Crystal	System	Functional	Remark	Result
free-standing (101) slab of polar orthorhombic (Pca21) Hf₀.₅Zr₀.₅O₂ with 4 cation layers	Ps along c, interleaved Hf and Zr atomic layers, nothing adsorbed	one-shot HSE06 on r2SCAN+rVV10 orbitals and geometries	not checked against measurements; the k-mesh can miss a band edge	depth of the bulk conduction band minimum below the vacuum level of the positive polar face 0.95 eV; electron affinity (EA) based on the bulk conduction band edge, on the face with negative polarisation charge 1.89 eV
gaseous Mo(CH3O)(OH)Br2	-	PBE0-D3(BJ)//ωB97X-D3(BJ)	the singlet is spin-contaminated, so the true gap may be twice this	ΔE(triplet → singlet) 34.8 kJ mol⁻¹